Simulation summary

a-Si2N2O with 1.7 NH2/nm², 3.4 OH/nm² and 3.4 NH/nm², surface O atom (bonded to H and Si, and to In of the adsorbate; donating an H bond to N; 1.0 Å below the adsorbate-free surface's top heavy atom) beside intact adsorbed InMe3, adsorbed at a surface density of 0.85 × 10¹⁴ per cm² by r2SCAN ΔSCF on r2SCAN+rVV10 geometries (remark: its lab check passed, but had no case like this; one small patch, and a learned potential made the glass; the surface is metastable, as it has a lower form) => core-level O 1s binding energy (from the vacuum level of the adsorbate-free surface, calibrated to one measured line) 537.26 eV, core-level O 1s binding-energy shift (relative to the substrate's own line) 0.91 eV, initial-state part of the O 1s shift (relative to the substrate's own line) 0.57 eV, final-state (screening) part of the O 1s shift (relative to the substrate's own line) 0.34 eV
H_i near the Si3N4/GaN interfaces (polar faces of GaN), 2.5 Å into GaN from interface 2, N face (000-1) of GaN against Si3N4, bonded to 1 N at charge +1 and to 2 Ga at charge -1 by r2SCAN (remark: one site in one model; shallow levels aren't counted) => stable charge across the gap of GaN 1 e
4H-SiC, interstitial Rh atom (Rh_i), 4H polytype, charge +2, spin 1/2, about Cs symmetry, nucleus: Si with 4 C at 1.86 to 1.88 Å, 4.05 Å from the atom with the most spin by DD-PBE0 on HSE06 geometries => net spin on the atom (in its Voronoi cell) 0.036 electrons
HfO2 (Pca21), C on O's site next to C on O's site, charge 0, at a 4-fold site of O, C1 symmetry, local vibrational mode: the 2nd highest of 2, mainly a stretch of Hf-C by PBEsol at r2SCAN's lattice (remark: its lab check passed, but had no case like this; may lie within the host's longitudinal optical band) => harmonic wavenumber 771 cm-1
(100)-oriented orthorhombic Hf0.5Zr0.5O2 on amorphous Al2O3, Hf atom (bonded to 6 O at 2.01 to 2.22 Å; 2.2 Å from the defect's centre; 1.1 Å into the orthorhombic Hf0.5Zr0.5O2 from the interface) at an O vacancy (charge +2; at the interface) in a stack by HSE06 (remark: one small model of the interface; the alloy is an ordered stand-in) => intrinsic-atomic-orbital (IAO) charge of Hf (ground state) 1.65 e
amorphous Ga-Zn-O with Ga:Zn = 2:1, O atom (bonded to 2 Ga and 1 Zn at 1.82 to 2.03 Å), defect-free quenched configuration #7 by r2SCAN with semicore states (remark: such values missed their lab check; a learned potential made the glass) => quadrupole coupling C_Q of ¹⁷O 5.40 MHz
Ir (Fm-3m), free-standing 5.12 nm thick (111) film, 23 atomic layers, 300 K, current along [10-1] by r2SCAN (remark: not checked against measurements) => ballistic conductance per width (Fermi level shifted by -0.2 eV) 115 G₀/nm, ballistic conductance per width (Fermi level shifted by -0.1 eV) 113 G₀/nm, ballistic conductance per width (Fermi level shifted by +0.1 eV) 113 G₀/nm, ballistic conductance per width (Fermi level shifted by +0.2 eV) 112 G₀/nm
Mo((CH3)3CN)2(N(CH3)2)2 adsorbed on Mo(321) precovered with 7.8 H per nm², 1.67 nm² surface supercell by rev-vdW-DF2 => shortest bond from adsorbate Mo to surface Mo 2.48 Å, shortest bond from adsorbate N to surface Mo 2.02 Å, longest C-C bond length within the adsorbate 1.55 Å, longest Mo-N bond length within the adsorbate 2.20 Å, longest C-N bond length within the adsorbate 1.51 Å
hydroxylated wz-ZnO(0001) with 5.6 bridging OH per nm², reaction O-SnI3* + H2O → O-SnI2(OH)* + HI (co-reactant's ligand exchange; following O-H* + SnI4 → O-SnI3* + HI; the grafted Sn is bonded to two O of the surface; one surface proton has also moved), surface cell area 1.08 nm² by transition-state theory on RPBE//r2SCAN+rVV10 (remark: r2SCAN+rVV10 missed its lab check on barriers; other bonds change too; the barrier may be largely the molecule's release from another site; the polar slab has an unscreened field; the saddle may be that of another motion) => log10 of the rate of crossing the barrier in s⁻¹ (from the gas at 1 Torr, per free site, 300 °C) -14.7, log10 of the rate of crossing the barrier in s⁻¹ (from the gas at 1 Torr, per free site, 400 °C) -12.2, log10 of the rate constant of crossing the barrier in s⁻¹ (from the adsorbed state, 100 °C) -20.6, log10 of the rate constant of crossing the barrier in s⁻¹ (from the adsorbed state, 200 °C) -13.4, log10 of the rate constant of crossing the barrier in s⁻¹ (from the adsorbed state, 300 °C) -8.7, log10 of the rate constant of crossing the barrier in s⁻¹ (from the adsorbed state, 400 °C) -5.3
CH3C(C)(CH2)NH2/Pt(111) by rev-vdW-DF2 (remark: this method missed its lab check) => formation energy (against CH4(g), NH3(g) and H2(g)) 3.17 eV
the reaction Ni(iPr-amd)2* → Ni(iPr-amd)* + iPr-amd* on Al/Ni-terminated NiAl(110) precovered with 21.9 Ni per nm², 1.64 nm² cell, iPr-amd: N,N'-diisopropylacetamidinate by rev-vdW-DF2 (remark: this method missed its lab check on clean surfaces' barriers; the barrier may be far too high, as the path may not begin at the reactant's lowest pose; the surface itself rearranges; the program warned about an electronic state) => activation barrier from the adsorbed reactant 0.69 eV, energy of the transition state relative to the gas-phase reactant -3.89 eV
CdTe, Ni on the Cd site (NiCd) by r2SCAN+rVV10 with HSE06 band edges (remark: spin-orbit coupling matters here, and is left out; less sure for a partly filled d or f shell; this method missed its lab check) => transition level above valence band (0/-1) 1.16 eV, transition level below conduction band (0/-1) 0.42 eV; vs experimental value: CdTe (F-43m): defect level below the conduction band = 0.92 eV (for Ni, deep acceptor, Cd site)
hydroxylated α-Al2O3(0001) termination with 15.3 μ-OH/nm², Cl atom (bonded to 2 Al; accepting an H bond from O) of intact adsorbed Al2Cl6, adsorbed at a surface density of 0.73 × 10¹⁴ per cm² by HSE06 ΔSCF on r2SCAN+rVV10 geometries (remark: not checked against measurements; partly dissociated, with a bond stretched by over 18%) => core-level Cl 2p3/2 binding-energy shift (relative to Cl bonded to 2 Al in gaseous Al2Cl6) -4.40 eV
first transition state in the aqueous oxidation of the Si-C bond of Si(OH)F2-CH2SiH3 (a cluster model of SiC or SiCO) by H2SO5, 3 further explicit waters, etchant at 1 mol/L, its parts already together, multistep oxidation; at this point: Si-O forms and H transfer by ωB97M-V/SMD//B3LYP-D4 => Si-C Wiberg bond order (bond to the leaving group) 0.78, intrinsic atomic orbital charge on the central Si 1.88 e, intrinsic atomic orbital charge on the leaving C -1.13 e, Si-O Wiberg bond order (forming bond) 0.36
C (Fd-3m), O on C's site next to S on C's site, charge +1, spin 1/2, about Cs symmetry, nucleus: S with 3 C at 1.68 to 1.72 Å, part of the defect, 2.71 Å from the atom with the most spin by PBEsol on HSE06 geometries => quadrupole coupling eQVzz/h of ³³S 40.7 MHz, net spin on the atom (in its Voronoi cell) 0.027 electrons
hydroxylated hexagonal La2O3(0001) at a coverage of 10.0 OH per nm², band of the La-O stretch of OH bonded to two La and Mo (mixed with the antisymmetric La-O stretch of O bonded to three La and Mo; one mode per cell) at the reacting site after the step O-H* + MoO2Cl2 → O-MoO2Cl* + HCl, 1.2 nm² supercell by PBEsol (remark: not checked against measurements; one of several forms of this termination; the product may have lower forms; rough, from few k-points) => infrared intensity (per cell, summed over both in-plane directions) 2.8 km/mol